{"compound": "N_O in a-InGaZnO4 (cooling rate 3 K/ps)", "system": "where the removed O had bonds to Ga (1.85 Å), Zn (1.96 Å) and In (2.16 and 2.38 Å)", "method": "DFT (r2SCAN)", "remark": "a learned potential made the glass; not checked against measurements, and a related check on crystals missed; a single hole may be bound too weakly; one site in one model", "donor level (1+/0) below Ec [eV]": 1.06, "acceptor level (0/1−) below Ec [eV]": 1.21, "donor level (1+/0) above Ev [eV]": 0.37, "acceptor level (0/1−) above Ev [eV]": 0.22}
{"compound": "F_O defect in a-In-Ga-O (In/Ga = 1/2)", "system": "3-fold O site, pre-defect distances 1.94/1.97 Å to Ga and 2.19 Å to In", "method": "HSE06 (relaxed in HSE06)", "remark": "a learned potential made the glass; not checked against measurements; one site in one model; includes a lasting rearrangement of the glass", "transition level (1+/1−) below Ec [eV]": -0.90}
{"compound": "single F-for-O substitution in an amorphous oxide with cation composition In:Ga:Zn = 1:1:2", "system": "O site, original bond lengths In–O 2.04 Å, Zn–O 2.07 Å, Zn–O 2.10 Å, In–O 2.17 Å", "method": "hybrid DFT (HSE06)", "remark": "a learned potential made the glass; not checked against measurements; one site in one model", "transition level (1+/1−) below Ec [eV]": -0.14}
{"compound": "an O vacancy in amorphous In-Zn oxide (In:Zn = 1:2)", "system": "156-atom sample no. 5", "method": "DFT (r2SCAN)", "remark": "a learned potential made the glass; not checked against measurements; the RPA puts such levels lower in energy; the neutral vacancy may ionise in a larger cell", "(+2/0) charge transition level below the conduction band minimum, between the most stable site of each charge state [eV]": -0.37}
{"compound": "F_O defect in a-In-Zn-O (In/Zn = 2/1)", "system": "avg. over sites", "method": "DFT (r2SCAN)", "remark": "a learned potential made the glass; not checked against measurements; only 8 of 16 sites gave a value; some sites trap no further electrons; some of its traps are shallow in r2SCAN, and may ionise in a larger cell", "transition level (1+/1−) below Ec [eV]": -1.26}
{"compound": "interstitial O in amorphous In-Ga oxide (In:Ga = 1:1)", "system": "at a site where it rests at charge 0 as a peroxide ion, with O bonded to In at 2.24 Å, In at 2.39 Å, In at 2.63 Å, and O bonded to In at 2.13 Å, In at 2.17 Å, Ga at 2.34 Å", "method": "DFT (r2SCAN)", "remark": "a learned potential made the glass; not checked against measurements, and a related check on crystals missed; the RPA puts such levels lower in energy; one site in one model", "transition level (0/2−) below Ec [eV]": 1.02}
{"compound": "a-In-Ga-Zn-O (In:Ga:Zn = 2:1:3) containing an H_i defect", "system": "realization no. 1 of the 162-atom cell", "method": "HSE06 (relaxed in HSE06)", "remark": "a learned potential made the glass; not checked against measurements; the RPA puts such levels lower in energy", "(+1/-1) transition level below the conduction band minimum (most stable site for each charge state, hydride only for charge -1) [eV]": -1.03, "(+1/-1) charge transition level below the conduction band minimum, between the most stable site of each charge state [eV]": -0.88}
{"compound": "holes self-trapped as a peroxide in the +2 charge state in amorphous indium gallium oxide (In:Ga atomic ratio 2:1)", "system": "residing within a few Å of an O atom with states at the top of the valence band, original first shell: 1 Ga at 1.82 Å, 2 In at 2.11 and 2.25 Å", "method": "HISS", "remark": "a learned potential made the glass; not checked against measurements, and a related check on crystals missed; one site in one model", "transition level (2+/0) below Ec [eV]": 1.87, "transition level (2+/0) above Ev [eV]": 1.65}
{"compound": "single N-for-O substitution in an amorphous oxide with cation composition In:Ga:Zn = 3:1:1", "system": "O site with d(O–Ga) = 1.87 Å and d(O–In) = 2.18, 2.25, 2.30 Å in the defect-free cell", "method": "DFT (r2SCAN)", "remark": "a learned potential made the glass; not checked against measurements, and a related check on crystals missed; the RPA puts such levels lower in energy; one site in one model", "transition level (1+/1−) below Ec [eV]": 0.83}